- Cr5 V3 (P4/mmm): rMS-RPBEl density of states within about 0.2 eV of the Fermi level 0.618 states/eV per atom
- Nb3S5Se (P3m1): rev-vdW-DF2 density of states within about 0.2 eV of the Fermi level 0.942 states/eV per atom
- Hf1 N1 (P63/mmc): GW (G₀W₀@PBE) density of states within about 0.2 eV of the Fermi level 0.240 states/eV per atom
- Ga3 La1 Ni1 (I4mm): LDA density of states within about 0.2 eV of the Fermi level 0.504 states/eV per atom
- hcp Ru (P63/mmc): PBEsol density of states within about 0.2 eV of the Fermi level 0.772 states/eV per atom, mean Fermi velocity 6.925 10⁵ m/s
- CaPdCuGa2 (I-4m2), at 2.5 GPa: HSE03 density of states within about 0.2 eV of the Fermi level 0.395 states/eV per atom
- Ge2Te3 (P-31m): rev-vdW-DF2 density of states within about 0.2 eV of the Fermi level 0.441 states/eV per atom
- B1 Fe1 (P-6m2), -0.75% uniaxial strain parallel to [1-100]: HSE12s density of states within about 0.2 eV of the Fermi level 0.275 states/eV per atom, mean Fermi velocity 5.608 10⁵ m/s, energy relative to the unstrained cell 0.663 meV/atom, uniaxial stress, positive in tension -3.665 GPa
- Sn1 Y1 Zn1 (P63/mmc), (0001) biaxial strain, ε = +1%: vdW-DF3-opt2 density of states within about 0.2 eV of the Fermi level 0.500 states/eV per atom
- Mo4 Nb2 W1 (Fmm2), pressurized to 2 GPa: LDA density of states within about 0.2 eV of the Fermi level 0.556 states/eV per atom
- Np2 Rh2 Zn1 (P4/mbm): PBEsol density of states within about 0.2 eV of the Fermi level 2.421 states/eV per atom, spin polarisation near the Fermi level 72.77 %, shear modulus (Hill average) 30.92 GPa, Young's modulus (Hill average) 85.92 GPa, elastic constant C11 156.8 GPa, elastic constant C12 99.74 GPa
- Cu2 S3 Sn1 (P-3m1): LDA density of states within about 0.2 eV of the Fermi level 0.539 states/eV per atom
- SnTe (P63/mmc), on the lattice of PbTe: vdW-DF-cx density of states within about 0.2 eV of the Fermi level 0.139 states/eV per atom
- Ca1 Ir2 Pb7 (I4/mmm): PBEsol density of states within about 0.2 eV of the Fermi level 0.547 states/eV per atom, shear modulus (Hill average) 17.15 GPa, Young's modulus (Hill average) 47.46 GPa, elastic constant C11 93.11 GPa, elastic constant C12 69.51 GPa, elastic constant C13 51.18 GPa
- Cu1 La2 Ni1 Si4 (Amm2), (001) biaxial strain, ε = +2.4%: PBEsol density of states within about 0.2 eV of the Fermi level 0.305 states/eV per atom, energy relative to the unstrained cell 10.85 meV/atom, mean in-plane stress, positive in tension 3.968 GPa
- Ni5 V1 (Cmmm), uniaxial ε_[001] = +3%, ε⊥ = 0: r2SCAN density of states within about 0.2 eV of the Fermi level 1.061 states/eV per atom, energy relative to the unstrained cell 9.030 meV/atom, uniaxial stress, positive in tension 8.743 GPa
- C1 In2 N1 Sc6 (P4/mmm), shear strain of +2.25% between the [110] and [001] directions: optPBE-vdW density of states within about 0.2 eV of the Fermi level 0.395 states/eV per atom
- RuPtP (F-43m), +1% biaxial strain in the (110) plane, other dimensions held: rev-vdW-DF2 density of states within about 0.2 eV of the Fermi level 0.361 states/eV per atom, mean Fermi velocity 8.091 10⁵ m/s
- B1 In1 P2 (P3m1), (0001) biaxial strain, ε∥ = +1.5%, ε⊥ = 0: r2SCAN density of states within about 0.2 eV of the Fermi level 0.064 states/eV per atom, energy relative to the unstrained cell 4.263 meV/atom, mean in-plane stress, positive in tension 2.662 GPa
- In1 Nb2 (Cmcm): LDA density of states within about 0.2 eV of the Fermi level 0.640 states/eV per atom
- Y3C2 (R-3m): LDA density of states within about 0.2 eV of the Fermi level 0.381 states/eV per atom
- Ca2SnPbAsP (P4mm): SCAN+rVV10 density of states within about 0.2 eV of the Fermi level 0.231 states/eV per atom
- Ga3 Nb4 (P6/mmm), uniaxial ε_[1-100] = +1%, ε⊥ = 0: r2SCAN density of states within about 0.2 eV of the Fermi level 0.760 states/eV per atom, energy relative to the unstrained cell 1.149 meV/atom, uniaxial stress, positive in tension 2.525 GPa
- Mo1 Ru4 Ti5 (P4/mmm): AM05 density of states within about 0.2 eV of the Fermi level 0.545 states/eV per atom
- Ag1 Co4 Ta3 (P3m1): PBEsol density of states within about 0.2 eV of the Fermi level 1.176 states/eV per atom, spin polarisation near the Fermi level -43.63 %, largest spin moment on one atom 1.739 μB
- Ti2VSi2 (P4/mbm), on the lattice of Hf2VSi2: r2SCAN density of states within about 0.2 eV of the Fermi level 0.552 states/eV per atom
- La2 Mg1 Mo1 O6 (R-3): r2SCAN density of states within about 0.2 eV of the Fermi level 0.449 states/eV per atom, spin polarisation near the Fermi level 100 %, largest spin moment on one atom 1.596 μB
- VWGe4 (C2/m): SCAN density of states within about 0.2 eV of the Fermi level 0.369 states/eV per atom
- Co1 Fe1 Y1 (Imma): GAM density of states within about 0.2 eV of the Fermi level 0.794 states/eV per atom, spin polarisation near the Fermi level -48.97 %, largest spin moment on one atom 2.638 μB
- Fe1 Ge1 Re1 Rh1 (F-43m): r2SCAN density of states within about 0.2 eV of the Fermi level 0.562 states/eV per atom, mean Fermi velocity 3.210 10⁵ m/s, spin polarisation near the Fermi level 67.57 %, largest spin moment on one atom 2.214 μB
- Sr2MoAgO6 (C2/m): PBEsol density of states within about 0.2 eV of the Fermi level 0.428 states/eV per atom
- Cu1 P2 Zr1 (P4/nmm), pressurized to 3 GPa: mBEEF density of states within about 0.2 eV of the Fermi level 0.303 states/eV per atom